formula	system	theory	remark	integrated spin magnetization in the atom's Voronoi volume [electrons]
ferroelectric orthorhombic hafnium(IV) oxide	Ta–Sr defect pair (Ta_Hf–Sr_Hf), charge -2, spin 1/2, about C1 symmetry, nucleus: Sr with 8 O at 2.27 to 3.05 Å, part of the defect, 3.7 Å from the atom with the most spin	DD-PBE0 on HSE06 geometries	the electron may be partly the host's own	0.000